First-principles data

| Compound | Symmetry | Functional | Remark | me* [m_0] |
|---|---|---|---|---|
| AgCd2AlS4 | I-42m, tetragonal | WC | - | 0.17 |
| Sr2CaSnTe4 | P2/m, monoclinic | AM05 | doubtful | 0.38 |
| zinc diphosphide (ZnP2) | I4122, tetragonal | r2SCAN | - | 0.27 |
| LuInB2O6 | R-3, rhombohedral | TM | - | 0.52 |
| LiScO2 | I-42d | PBEsol | - | 0.99 |
| BaCa2Ta2O8 | R3m, rhombohedral | WC | - | 0.45 |
| CuMg2AlTe4 | I-42m, tetragonal | PBEsol | - | 0.14 |
| LaSb2O4Br | P4/mmm, tetragonal | PBEsol | - | 0.24 |
| orthorhombic perovskite yttrium indate | - | PBEsol | - | 0.38 |
| In3P2As | Imm2, orthorhombic | PBEsol | doubtful: the gap is so narrow that the bands may be inverted | 0.02 |
| ordered Sn0.2Ge0.1Si0.7 | Imm2, orthorhombic | HSE06 | - | 0.29 |
| KIn3As2Te2 | P-4m2, tetragonal | TASK | - | 0.18 |